Simulation summary

Within r²SCAN, a Ga atom (bonded to 4 O; 3.60 Å from the defect) at an O vacancy holding two H (charge +2; as one H on metal and a hydroxyl; the missing O was bonded to 1 In, 1 Ga and 1 Zn; nearest metals Ga at 1.8 Å, In at 2.4 Å, Zn at 2.5 Å, Zn at 3.0 Å and Ga at 3.6 Å) in InGaZnO4 (amorphous) (remark: such values missed their lab check; a learned potential made the glass) is found to have a ⁷¹Ga quadrupolar coupling constant C_Q of -15.4 MHz and an asymmetry η_Q of the quadrupole coupling tensor of 0.76.
Within r²SCAN, a Ga atom (bonded to 6 O; to 4 O without the defect; 3.55 Å from the defect) at an O vacancy holding one H (charge +1; as H on metal; the missing O was bonded to 3 Ga; nearest metals Ga at 1.7 Å, Ga at 1.8 Å, Ga at 2.4 Å, Ga at 3.0 Å and Ga at 3.1 Å) in Ga2O3 (amorphous) (remark: such values missed their lab check; a learned potential made the glass; includes a lasting rearrangement of the glass) is found to have a ⁷¹Ga quadrupolar coupling constant C_Q of -13.4 MHz and an asymmetry η_Q of the quadrupole coupling tensor of 0.34.
Within HSE06 on r2SCAN geometries, a Ga atom (bonded to 5 O; 3.62 Å from the defect) at interstitial H (charge -1; as H on metal; nearest metals Zn at 1.6 Å, Ga at 1.8 Å, Ga at 2.7 Å, Ga at 3.4 Å and Ga at 3.4 Å) in amorphous 1:4:1 indium-gallium-zinc oxide (remark: such values missed their lab check; a learned potential made the glass; usually not the lowest form at this charge) is found to have a ⁷¹Ga quadrupolar coupling constant C_Q of -18.8 MHz.
Within HSE06 on r2SCAN geometries, a Ga atom (bonded to 4 O; 3.86 Å from the defect) at interstitial H (charge -1; as H on metal; nearest metals Zn at 1.8 Å, In at 1.9 Å, Zn at 2.8 Å, Ga at 3.0 Å and Zn at 3.2 Å) in amorphous 1:2:1 indium-gallium-zinc oxide (remark: such values missed their lab check; a learned potential made the glass; usually not the lowest form at this charge; includes a lasting rearrangement of the glass; the sign means little, as η is near 1) is found to have a ⁷¹Ga quadrupolar coupling constant C_Q of 11.5 MHz.